Compound & Symmetry & System & Method & Remark & Result \\
\hline
amorphous indium gallium zinc oxide with an atomic ratio of In:Ga:Zn = 1:1:4 & - & Zn atom (bonded to 4 O; 3.68 Å from the defect) at interstitial H (charge -1; as H on metal; nearest metals Zn at 1.6 Å, Zn at 1.8 Å, Zn at 2.7 Å, Zn at 3.0 Å and Ga at 3.1 Å) & r2SCAN & not checked against measurements; a learned potential made the glass; usually not the lowest form at this charge; without the cell's charged background, about 0.2 eV higher per unit of positive charge; with the core hole its sign may differ & ΔE_B(Zn 1s, initial state) with respect to the pristine-film Zn average -0.36 eV; initial-state Zn 1s core-level shift (CLS) from the same atom's binding energy in the pristine structure 0.05 eV \\
bare wurtzite ZnO(10-10) & - & ordered monolayer of the carboxylic acid C7H5F9O2 (R-COOH → RCOO* + H*, R = 1H,1H,2H,2H-perfluorohexyl, H* on a surface anion), 1.99 molecules per nm², 1 per cell & rev-vdW-DF2 & this kind of calculation missed its lab check; such tilts were far too large & inclination of the molecular tails to the surface normal 83 deg \\
Ru at the Σ11 (113)[1-10] symmetric tilt grain boundary in bcc Mo & - & substituting for Mo, 3.04 solute atoms per nm² & PBEsol + Landauer transport & the same calculation in r2SCAN missed its lab check on pure metals' clean boundaries; may not be converged & change in specific resistance relative to the clean grain boundary 0.094 fΩ m²; specific resistance (resistance × area) 0.911 fΩ m²; mean probability of electron backscattering at the interface 53.4 %; Landauer conductance per unit area 0.5863 ×10¹⁵ S/m² \\
c-CeO₂(100) (fluorite, Fm-3m, free-standing slab, 6 cation layers) & - & with 3 HF taken up on each face per 29 Å² cell & r2SCAN+rVV10 & not checked against measurements & mean bond length of surface fluorine with 2 cation neighbours 2.31 Å; average Bader charge of 2-fold coordinated surface F -0.72 e; mean surface M–(μ_2-OH) distance 2.26 Å; ⟨q_Bader⟩ of μ_2-OH at the surface -0.54 e; average Bader charge q of non-cation-bound H₂O at the surface 0.05 e \\
gas-phase abstraction step [Ir(EtCp)(CO)2] + NH₂ → [Ir(cyclo[C(CHCH₃)CHCHCHCH])(CO)₂] + NH₃ & - & - & ωB97M-V//ωB97X-D3(BJ) & this method missed its lab check on transition metals' reaction enthalpies & ΔH_r(T = 298 K) -74.5 kJ/mol; Gibbs free energy of reaction at 100 °C and 1 bar -79.4 kJ/mol; Gibbs free energy of reaction at 200 °C and 1 bar -80.7 kJ/mol; Gibbs free energy of reaction at 300 °C and 1 bar -82.0 kJ/mol; Gibbs free energy of reaction at 400 °C and 1 bar -83.3 kJ/mol \\
1T-TiS₂ monolayer, free-standing, with one top-side S point vacancy and one Sr atom & - & - & HSE06+rVV10 on r2SCAN+rVV10 geometries & not checked against measurements & energy barrier for penetration through the sheet from above, measured from the landing site 2.86 eV; ΔE‡ for upward passage through the sheet, relative to the landing site on the lower face 3.04 eV \\
gaseous Zr(OMe)3(OSiMe3) & - & name: trimethoxo(trimethylsiloxo)zirconium & r2SCAN-D4//ωB97X-D3(BJ) & not checked against measurements; the ion is at best metastable & AEA -0.23 eV; vertical photodetachment energy of the anion 1.02 eV \\
hexagonal tantalum(III) nitride & P6̄m2, hexagonal & gold impurity atoms dissolved, rich limits set by the pure elements or spontaneous vacancies, ignoring other compounds & RPBE on r2SCAN geometries & the same calculation in r2SCAN missed its lab check; may not be converged with the cell's size; this route is in doubt & equilibrium activation energy Q for diffusion via N vacancies in the Ta-rich limit, measured from its lowest-energy site 8.77 eV; equilibrium activation energy for diffusion by the N vacancy mechanism, relative to its most stable site (N-rich limit) 14.44 eV \\
amorphous form of Ga₂O₃ & - & O atom (bonded to 4 Ga; to 3 Ga without the defect; 2.59 Å from the defect) at an O vacancy holding two H (charge 0; as two H on metals; the missing O was bonded to 3 Ga; nearest metals Ga at 1.8 Å, Ga at 1.9 Å, Ga at 2.0 Å, Ga at 2.8 Å and Ga at 3.2 Å) & r2SCAN & such values missed their lab check; a learned potential made the glass & ¹⁷O quadrupolar coupling constant C_Q -4.05 MHz; EFG asymmetry parameter η 0.87 \\
Hf₀.₂₅Zr₀.₇₅O₂:Ge (Pca2₁, Ge on 3.12% of cation sites) & - & stress-free, one quasi-random Zr24Hf7GeO64 cell, lowest unconstrained path found for polarization reversal in 32 formula units & LDA & not checked against measurements & switching barrier E_b 23.9 meV per formula unit \\
cubic ordered In₀.₇₅Al₀.₂₅As & P4̄3m, cubic & I_{As} defect, an ordered alloy, in the growth that favours it most, with chemical potentials relative to the elements of -1.06 eV for I and -0.72 eV for As & r2SCAN+rVV10 with HSE06 band edges & not converged with the cell's size; not checked against measurements & formation energy in the +2 charge state with the Fermi level at the valence band maximum -0.05 eV; ΔH_f (E_F = E_VBM + E_g/2) 0.99 eV \\
gallium mononitride & - & Be_{Ga}-V_{N} pair, charge 0, C3v symmetry & HSE06 at r2SCAN's lattice & - & interatomic distance d_Be–N from the defect Be, averaged over 3 adjacent N atoms 1.713 Å \\
cubic copper & Fm3̄m, cubic & solute element Co at the (111)-oriented free surface, unreconstructed, with the A step (close-packed, with a square microfacet), on the vicinal (557) surface with terraces 12.4 Å wide, one Co per 7.6 Å of step, with Co in place of a top-layer Cu atom in the terrace's middle & PBEsol & - & Co magnetic moment 1.4 μB \\
acid-mediated hydrolysis of the silicon–chlorine bond by aqueous H₃O⁺ on a halogen-etched silicon surface modeled as a Si(SiH₃)₃–Cl cluster & - & 2 further explicit waters, etchant at 1 mol/L, associative path & B3LYP-D4/C-PCM & this method missed its lab check; rough, as its top isn't a saddle; probably too high, as the hydronium must stay beside the bond & increase in Gibbs energy at 25 °C across the pair of points setting the barrier in ωB97M-V 89.7 kJ/mol \\
GaMe3 adsorbed on α-cristobalite SiO2(101) with 4.9 Si-H per nm² & - & coverage 0.61 per nm², intact & RPBE-D3//r2SCAN+rVV10 & not checked against measurements & binding energy to the surface (negative if bound) -0.41 eV \\
unsupported 6-cation-layer Hf₀.₅Zr₀.₅O₂ (001) slab cleaved from the antipolar Pbca phase & - & indexed on a 10.0 × 5.2 × 5.1 Å cell, Hf and Zr in alternate planes, bare, doped with 1 Si for Hf per 53 Å² cell, dopants in the second cation layer & r2SCAN+rVV10 & not checked against measurements; the k-mesh can miss a band edge & vacuum level on the side nearer the dopants minus the valence band edge energy 7.79 eV; energy from the valence band maximum to the vacuum level at the far face 6.79 eV; E_EA at the dopant-side face 4.08 eV; electron affinity (E_vac − E_C), far face 3.09 eV; theoretical energy band gap (counting any surface states) 3.7 eV \\
amorphous indium gallium zinc oxide with an atomic ratio of In:Ga:Zn = 1:3:2 & - & Zn atom (bonded to 5 O; 2.54 Å from the defect) at interstitial H (charge +1; as a hydroxyl; nearest metals Ga at 2.3 Å, Zn at 2.4 Å, Zn at 2.5 Å, Zn at 2.7 Å and Ga at 2.9 Å) & LAK on r2SCAN geometries & such values missed their lab check; a learned potential made the glass; includes a lasting rearrangement of the glass & C_Q(⁶⁷Zn) -16.4 MHz \\
hexagonal elemental ruthenium & P6₃/mmc, hexagonal & random substitution of ruthenium by cobalt, 12.0 per 100 lattice sites, begun with parallel moments & PBEsol & - & estimated relative weight of Ru states in the Fermi-level PDOS 80 %; estimated relative weight of Co states in the Fermi-level PDOS 20 % \\
TiSi & Pnma & P on Si's site near Si on Ti's site & RPBE & not checked against measurements & formation energy relative to that of off-center P on Ti's site -0.03 eV \\
monoclinic hafnium dioxide & - & C_{O}-Sn_{Hf} pair, on the O site with 3 Hf neighbours at a mean 2.08 Å, net spin 1 μB at charge +3 and 0 μB at charge +2 & DD-r2SCAN & it has rearranged away from the named sites; one charge is never the lowest (negative U); such values missed their lab check & vertical PL energy, conduction band electron captured by the defect at q = +3 2.49 eV; vertical photoionization energy for electron emission from charge state +2 5.23 eV \\
O vacancy in the interface region of SiO₂ on Si(001), model 3 & - & 5.6 Å into the amorphous SiO2 from interface 1, at a site bonded to 2 Si & HSE06 & one site in one model; one charge is only metastable; includes a wider rearrangement of the stack; not converged with the cell's size; this method missed its lab check & Fermi level above the amorphous SiO₂ VBM at which charge states +2 and 0 have equal formation energy 3.54 eV; depth of the (+2/0) defect level below the conduction band edge of amorphous SiO₂ 3.94 eV \\
clean β2(2×4) reconstruction of InAs(001) & - & reaction PH2C(CH3)3(g) → PHC(CH3)3* + H* (dissociative adsorption) at the two atoms of one dimer (bare As and bare As), the dimer is a top one, 2.96 nm² cell & rev-vdW-DF2//r2SCAN+rVV10 & not checked against measurements; the adsorbed state is at another site & energy of adsorption before reaction, with negative values for bound states -0.96 eV \\
the third transition state in the aqueous cleavage of the Si-O bond of Si(OH)F2-OSiH3 (a cluster model of SiO2) by HF & - & 6 further explicit waters, etchant at 1 mol/L, associative path; at this point: Si-O breaks & B3LYP-D4/C-PCM & - & Si–O distance to the leaving group 2.584 Å; imaginary-mode frequency ν_i (magnitude) 75 cm^-1 \\
amorphous As₂Se₃ network & - & reaction As-Se + HF → As-F + H-Se of one molecule with one As-Se bond, at one 2.4 Å bond picked as typical, with the attacked As bonded to 3 Se, and the leaving Se to 2 As at an angle of 100° to the bond & PBE0-D3(BJ) on r2SCAN+rVV10 geometries & a learned potential made the glass & theoretical Γ-point band gap of the cell before the molecule is introduced 2.62 eV; theoretical zone-center band gap of the supercell with the intact molecule next to the reaction site 2.60 eV; theoretical product-state energy gap of the cell at the Gamma point 2.59 eV \\
trigonal hafnium(IV) sulfide & P3̄m1, trigonal & 1T polytype, in tension along [10-10], other stresses relaxed & r2SCAN+rVV10 & past the first instability in r2SCAN+rVV10 & lateral strain ε_lat parallel to [1̄21̄0] at 15% axial extension -1.6 %; lateral strain ε_lat parallel to [1̄21̄0] at 17.5% axial extension -1.8 %; lateral strain ε_lat parallel to [1̄21̄0] at 20% axial extension -2.0 %; lateral strain ε_lat parallel to [1̄21̄0] at 22.5% axial extension -2.2 %; lateral strain ε_lat parallel to [1̄21̄0] at 25% axial extension -2.4 %; lateral strain ε_lat parallel to [1̄21̄0] at 27.5% axial extension -2.6 % \\
bulk GaP (F-43m) in which 3.12% of the gallium sites are occupied by scandium (impurity density 7.7×10²⁰ cm⁻³) & - & periodic array of neutral dopants, at the undoped r2SCAN lattice, no spin-orbit coupling & TASK on r2SCAN geometries & not checked against measurements & centroid of the Sc d resonance in the conduction band with respect to the VBM 2.76 eV; lower edge of the Sc d level in the conduction band relative to the VBM 2.29 eV; maximum energy of the Sc d band within the conduction band (VBM = 0) 3.42 eV; filling factor of the Sc d level inside the conduction band (CB) 0.0 %; proportion of the scandium d level in the conduction band residing on scandium 46 % \\
m-zirconium oxide & - & vanadium dopant on a zirconium site, net spin 1 μB at charge 0 and 2 μB at charge -1 & r2SCAN & the host also self-traps holes; such barriers missed their lab check, and real ones can be far lower & non-radiative hole-capture barrier by Marcus theory, starting from charge state -1 0.31 eV \\
freestanding Hf₀.₅Zr₀.₅O₂ membrane with (101) faces and 8 cation layers, derived from the polar oIII polymorph (Pca2_1) & - & polar axis c, Hf and Zr in alternate planes, 1×2 cell, with 1 × (O²⁻ added on the positive face and O²⁻ taken off on the negative face) per 74 Å² cell & one-shot HSE06 on r2SCAN+rVV10 orbitals and geometries & not checked against measurements & surface energy γ (mean of both faces) 1.7 J/m^2; energy with respect to the bulk monoclinic (P21/c) phase 549.9 meV per cation; parent bulk phase energy with the monoclinic (P21/c) bulk set to zero 66.1 meV per cation \\
amorphous indium gallium zinc oxide with an atomic ratio of In:Ga:Zn = 2:1:1 & - & In atom (neighbours O at 2.09, 2.13, 2.15, 2.19 and 2.22 Å; H at 1.83 Å; nearest metal Zn at 2.85 Å; 1.83 Å from the defect) at interstitial H (charge -1; as H on metal; nearest metals In at 1.8 Å, In at 1.9 Å, Zn at 2.7 Å, Zn at 3.0 Å and In at 3.2 Å) & LAK ΔSCF on r2SCAN geometries & not checked against measurements; a learned potential made the glass; usually not the lowest form at this charge; without the cell's charged background, about 0.2 eV higher per unit of positive charge & ΔE_B(In 3d) with respect to the pristine-film In average -0.58 eV \\
Mg-V codoped zincblende AlN with 8.33% and 4.17% of the cations replaced, respectively & - & stress-free, one quasi-random Al42Mg4V2N48 cell & PBEsol & not checked against measurements & lattice parameter a 4.407 Å \\
solid Y₂O₃ & Ia-3 & etch reaction 1/2 Y2O3(s) + 3 HCl(g) + PEt3(g) → YCl3(PEt3)(g) + 1.5 H2O(g) & rev-vdW-DF2//r2SCAN+rVV10 & only r2SCAN+rVV10 has a lab check's verdict & energy of the overall reaction per atom removed -0.35 eV \\
4H-SiC(0001̄) with H on all other sites & - & reaction Si2H6(g) → SiH3* + SiH3* (dissociative adsorption) at two neighbouring top atoms (bare C and bare C), 0.98 nm² cell & RPBE//r2SCAN+rVV10 & not checked against measurements & energy of adsorption before reaction, with negative values for bound states 0.28 eV; E_rxn (product vs. separated reactants) -3.21 eV \\